DFT results

Formula & Case & Functional & Remark & Result \\
\hline
SiO2 on Si(001), model 2 & Si dangling bond (backed by three Si, a model of the Pb1 centre) with added H near the interface, Si side of interface 2, d = 1.1 Å & HSE06 & one site in one model & total spin magnetic moment (q = 0) 0.00 μB \\
a Si vacancy near the interface of pseudomorphic Si0.5Ge0.5 on Si(001) & 7.5 Å into the Si from interface 1, at a site bonded to 4 Si & HSE06 & one site in one model & total spin magnetic moment (q = +1) 1 μB; shortest Si-Si distance across the vacancy in charge state +1 3.14 angstrom; largest atomic Hirshfeld spin population, on Si, charge state +1 0.44 μB \\
O_i near the a-Al2O3/a-SiO2 interface & a-SiO2, distance to interface 2 = 0.7 Å, q = +1: bonds to 1 Al + 1 Si, q = -2: bonds to 1 Al + 1 Si & HSE06 & one site in one model; the defect moves or rebonds away from this site; its depth differs with its charge & total spin magnetic moment (q = -1) 1 μB; minimum bond length at the O atom (O–Si bond), charge state -1 1.614 angstrom; IAO partial charge on O (charge state -1) -0.76 e; largest atomic Hirshfeld spin population, on O, charge state -1 0.53 μB \\
regular As-As bond with added N near the interface of Al2O3 on As-terminated In0.5Ga0.5As(001) & 1.2 Å into the In0.5Ga0.5As from its upper (001) interface with Al2O3, arsenic-terminated (interface 1) & HSE06 & one site in one model & total spin magnetic moment (q = -1) 0.00 μB; minimum bond length at the N atom (N–As bond), charge state -1 1.744 angstrom; IAO partial charge on N (charge state -1) -1.01 e \\
interstitial O near the interface of amorphous SiO2 on amorphous InGaZnO4 (model 2) & 4.0 Å into the amorphous InGaZnO4 from interface 2, bonded to 2 In + 1 Zn at charge +2, bonded to 2 In + 1 Zn at charge -2 & HSE06 & one site in one model; the defect moves or rebonds away from this site & total spin magnetic moment (q = +1) 1 μB; minimum bond length at the O atom (O–Zn bond), charge state +1 1.955 angstrom; IAO partial charge on O (charge state +1) -0.99 e; largest atomic Hirshfeld spin population, on O, charge state +1 0.58 μB \\
Se vacancy with one N atom added, near the a-Al2O3/ML-WSe2 interface & distance to interface 1 = 1.6 Å, in 1L-WSe2 & HSE06+D3(BJ) & one site in one model & total spin magnetic moment (q = 0) 1 μB; minimum bond length at the N atom (N–W bond), charge state 0 1.994 angstrom; IAO partial charge on N (charge state 0) -0.67 e; largest atomic Hirshfeld spin population, on N, charge state 0 0.24 μB \\
(V_O + N) complex near the interface of an amorphous Al2O3 layer on ZnO(11-20) & 0.5 Å deep in ZnO, measured from interface 1 & HSE06 & one site in one model; the defect moves or rebonds away from this site; its depth differs with its charge & total spin magnetic moment (q = +4) 1 μB; minimum bond length at the N atom (N–O bond), charge state +4 1.332 angstrom; IAO partial charge on N (charge state +4) -0.07 e; largest atomic Hirshfeld spin population, on N, charge state +4 0.56 μB \\
C_O with added H near the a-Al2O3/a-InGa3Zn2O8 interface & in the amorphous InGa3Zn2O8, 1.0 Å away from interface 1 & HSE06 & one site in one model & total spin magnetic moment (q = -1) 0.00 μB \\
O on N's site with added H near the interface of Al2O3 on GaN(0001) & 6.2 Å inside GaN from interface 2, Al2O3/GaN on the (000-1) N face & HSE06 & one site in one model; the passivant doesn't stay bonded at the defect & total spin magnetic moment (q = 0) 0.00 μB \\
H_i near the a-HfO2/a-SiO2 interface & distance to interface 1 = 4.0 Å, in a-HfO2, CN(O) = 1 at q = +2, CN(Hf) = 3 at q = -1 & HSE06 & one site in one model; its depth differs with its charge & total spin magnetic moment (q = -1) 0.00 μB; minimum bond length at the H atom (H–Hf bond), charge state -1 1.969 angstrom; IAO partial charge on H (charge state -1) -0.25 e \\
(V_O + H) complex near the interface of an amorphous Al2O3 layer on SnO(001) & 2.7 Å deep in SnO, measured from interface 1 & HSE06+D3(BJ) & one site in one model & total spin magnetic moment (q = 0) 1 μB; minimum bond length at the H atom (H–Sn bond), charge state 0 2.026 angstrom; IAO partial charge on H (charge state 0) -0.24 e; largest atomic Hirshfeld spin population, on Sn, charge state 0 0.23 μB \\
molybdenum on the silicon site near the a-SiO2/1L-MoS2 interface & 3.1 Å deep in the a-SiO2 layer measured from interface 2, bonded to 4 O & HSE06+D3(BJ) & one site in one model; the defect moves or rebonds away from this site & total spin magnetic moment (q = -1) 1 μB; minimum bond length at the Mo atom (Mo–O bond), charge state -1 1.655 angstrom; IAO partial charge on Mo (charge state -1) 1.78 e; largest atomic Hirshfeld spin population, on Mo, charge state -1 0.83 μB \\
CH3 at an selenium site in freestanding monolayer 2H-MoSe2 & - & HSE06 & the same atoms are lower as another defect; the spin is unsure; such sites, shapes and spins missed their lab check & spin magnetic moment per supercell, charge state -1 2 μB \\
Si vacancy plus 2 H atoms near the interface of Si2N2O on an Si(001) substrate & Si side of interface 1, d = 3.5 Å & HSE06 & one site in one model; a broken-symmetry spin state & total spin magnetic moment (q = +1) 1 μB; largest atomic Hirshfeld spin population, on Si, charge state +1 0.52 μB \\
C dangling bond (backed by three C, a C on a Si site of the top layer) with added O near the interface of SiO2 on the polar faces of 4H-SiC (model 4) & 1.1 Å into the 4H-SiC from its (0001) silicon-face interface with SiO2 (interface 1) & HSE06 & one site in one model; the defect moves or rebonds away from this site & total spin magnetic moment (q = 0) 1 μB; minimum bond length at the O atom (O–C bond), charge state 0 1.206 angstrom; IAO partial charge on O (charge state 0) -0.41 e; largest atomic Hirshfeld spin population, on C, charge state 0 0.57 μB \\
S on O's site near the interface of amorphous HfO2 on monolayer MoS2 & 1.2 Å into the amorphous HfO2 from interface 1, at a site bonded to 3 Hf & HSE06+D3(BJ) & one site in one model & total spin magnetic moment (q = +2) 0.00 μB; minimum bond length at the S atom (S–O bond), charge state +2 1.690 angstrom; IAO partial charge on S (charge state +2) 0.02 e \\
a Ga vacancy with added 2 H near the interface of Si3N4 on the polar faces of Al0.25Ga0.75N & 3.2 Å into the Al0.25Ga0.75N from interface 1, the metal face, (0001), of Al0.25Ga0.75N against Si3N4 & HSE06 & one site in one model & total spin magnetic moment (q = 0) 1 μB; largest atomic Hirshfeld spin population, on N, charge state 0 0.75 μB \\
gallium vacancy near the interface of SiO2 with the two polar faces of Al0.25Ga0.75N & 5.8 Å from interface 1 toward the Al0.25Ga0.75N bulk, metal-polar (0001) Al0.25Ga0.75N/SiO2 boundary, bonds to 4 N & HSE06 & one site in one model & total spin magnetic moment (q = 0) 3 μB; shortest N-N distance across the vacancy in charge state 0 3.46 angstrom; largest atomic Hirshfeld spin population, on N, charge state 0 0.73 μB \\
Ge dangling bond (backed by two Si and one Ge) with N in place of the Ge near the interface of SiO2 on relaxed Si0.5Ge0.5(001) & 0.5 Å deep in Si0.5Ge0.5, measured from interface 2 & HSE06 & one site in one model & total spin magnetic moment (q = -2) 0.00 μB; minimum bond length at the N atom (N–Si bond), charge state -2 1.639 angstrom; IAO partial charge on N (charge state -2) -1.13 e \\
substitutional defect Si_S in an unsupported 1T-ZrS2 sheet one monolayer thick & - & HSE06 & a carrier spreads over the cell; such sites, shapes and spins missed their lab check & spin magnetic moment per supercell, charge state +1 1 μB; separation between the Si atom and its closest neighbour, S, for q = +1 2.30 angstrom; height of the Si atom above the outermost atomic plane (q = +1) 0.62 angstrom; net atomic charge of Si from Bader analysis, charge state +1 0.61 e \\
Sn on Si's site near the interface of SiO2 on Si0.75Ge0.25(001) strained to Si & 1.1 Å deep in the a-SiO2 layer measured from interface 1, bonded to 4 O & HSE06 & one site in one model & total spin magnetic moment (q = -2) 0.00 μB; minimum bond length at the Sn atom (Sn–O bond), charge state -2 2.006 angstrom; IAO partial charge on Sn (charge state -2) 1.05 e \\
F_i near the a-HfO2/a-InGaZn4O7 interface & site in a-InGaZn4O7 at 0.4 Å from interface no. 2, coordinated by 2 Hf in the +1 state and by 1 Hf in the -1 state & HSE06 & one site in one model; the defect moves or rebonds away from this site & total spin magnetic moment (q = 0) 1 μB; minimum bond length at the F atom (F–Hf bond), charge state 0 2.080 angstrom; IAO partial charge on F (charge state 0) -0.54 e; largest atomic Hirshfeld spin population, on O, charge state 0 0.63 μB \\
interstitial Cl near the interface of HfO2/SiO2 on Si(001) (model 2) & 1.7 Å into the amorphous SiO2 from interface 4, the lower (001) face of Si against SiO2, bonded to 1 Si at charge +1, bonded to 1 Hf + 1 Si at charge -1 & HSE06 & one site in one model; its depth differs with its charge & total spin magnetic moment (q = -1) 0.00 μB; minimum bond length at the Cl atom (Cl–Si bond), charge state -1 2.111 angstrom; IAO partial charge on Cl (charge state -1) -0.21 e \\
nitrogen vacancy (V_N) in the vicinity of the HfO2/GaN(0001) interface & in GaN, 3.5 Å from interface 2 (GaN (000-1), N face, against HfO2), 4 Ga neighbours & HSE06 & one site in one model & total spin magnetic moment (q = +2) 1 μB; shortest Ga-Ga distance across the vacancy in charge state +2 3.37 angstrom; largest atomic Hirshfeld spin population, on Ga, charge state +2 0.19 μB \\
interstitial Nb inside the layer in free-standing monolayer 2H-WSe2 & - & HSE06 & the same atoms are lower as another defect; such sites, shapes and spins missed their lab check & spin magnetic moment per supercell, charge state -1 0.0 μB; separation between the Nb atom and its closest neighbour, Se, for q = -1 2.52 angstrom; net atomic charge of Nb from Bader analysis, charge state -1 1.28 e \\
interstitial O near the interface of amorphous HfO2 on amorphous Al2O3 & 1.5 Å into the amorphous Al2O3 from interface 1, bonded to 2 O at charge +2, bonded to 2 Al + 1 Hf at charge -2 & HSE06 & one site in one model & total spin magnetic moment (q = +1) 1 μB; shortest bond length of the O atom, to O, charge state +1 1.306 angstrom; IAO partial charge on O (charge state +1) -0.10 e; largest atomic Hirshfeld spin population, on O, charge state +1 0.60 μB \\
O vacancy near the Al2O3/Ga-terminated GaAs(001) interface & 5.9 Å into the amorphous Al2O3 from interface 2, the lower cation-terminated (001) face of GaAs against Al2O3, at a site bonded to 3 Al & HSE06 & one site in one model & total spin magnetic moment (q = 0) 0.00 μB; shortest Al-Al distance across the vacancy in charge state 0 2.75 angstrom \\
O vacancy next to 2 substitutional N on 2 neighboring O sites, near the interface of amorphous HfO2 on amorphous In2O3 & in the amorphous HfO2, 1.0 Å away from interface 1 & HSE06 & one site in one model; the defect moves or rebonds away from this site & total spin magnetic moment (q = 0) 0.00 μB \\
Si on Sn's site in free-standing monolayer SnO & - & HSE06 & the same atoms are lower as another defect; such sites, shapes and spins missed their lab check & spin magnetic moment per supercell, charge state +2 0.0 μB; separation between the Si atom and its closest neighbour, O, for q = +2 1.63 angstrom; net atomic charge of Si from Bader analysis, charge state +2 3.28 e; spin magnetic moment per supercell, charge state +1 1 μB; separation between the Si atom and its closest neighbour, O, for q = +1 1.59 angstrom; net atomic charge of Si from Bader analysis, charge state +1 3.28 e \\
vanadium substitutional V_Sn in free-standing ML 1T-SnS2 & - & HSE06 & such sites, shapes and spins missed their lab check & spin magnetic moment per supercell, charge state 0 1 μB; separation between the V atom and its closest neighbour, S, for q = 0 2.27 angstrom; net atomic charge of V from Bader analysis, charge state 0 1.73 e; spin magnetic moment per supercell, charge state -1 2 μB; separation between the V atom and its closest neighbour, S, for q = -1 2.48 angstrom; net atomic charge of V from Bader analysis, charge state -1 1.62 e \\
Si on Ga's site with added H near the interface of Si3N4 on the polar faces of GaN & 5.9 Å inside GaN from interface 1, Si3N4/GaN on the (0001) Ga face & HSE06 & one site in one model; the passivant doesn't stay bonded at the defect & total spin magnetic moment (q = +2) 0.00 μB \\
H_i near the amorphous-SiO2/β-Ga2O3(010) heterointerface & distance to interface 1 = 3.4 Å, in a-SiO2, CN(O) = 1 at q = +1, CN(Si) = 1 at q = -1 & HSE06 & one site in one model; its depth differs with its charge & total spin magnetic moment (q = +1) 0.00 μB; minimum bond length at the H atom (H–O bond), charge state +1 0.969 angstrom; IAO partial charge on H (charge state +1) 0.44 e \\